1. Na-Sm-Hg-Tl compound Na2Sm3Hg2Tl2 in No. 139: r2SCAN formation enthalpy -0.4 eV per atom
2. NaSiP in R3m: PBE formation enthalpy -0.3 eV per atom
3. potassium sodium lithium sulfide KNaLi12S7 in No. 174: r²SCAN+rVV10 formation enthalpy -1.5 eV per atom
4. Sn3TeSe5 in No. 157: r²SCAN+rVV10 formation enthalpy -0.4 eV per atom
5. GaBaSbO in No. 160: r2SCAN formation enthalpy -1.7 eV per atom
6. Na2BaPb in F-43m: r2SCAN formation enthalpy -0.4 eV per atom
7. Ni-Pd-Be-Al compound Ni2Pd2Be3Al in No. 123: r2SCAN formation enthalpy -0.6 eV per atom
8. 2H-copper indium oxide: r2SCAN formation enthalpy -1.3 eV per atom
9. Hf2Ni2SeS3 in No. 156: r²SCAN+rVV10 formation enthalpy -1.3 eV per atom
10. Ta5VRu2 in I4/mmm: r²SCAN+rVV10 formation enthalpy -0.3 eV per atom
11. MgTiN2 in Cm: r2SCAN formation enthalpy -1.6 eV per atom
12. Fe2Co2BeB4 in Immm: r2SCAN formation enthalpy -0.2 eV per atom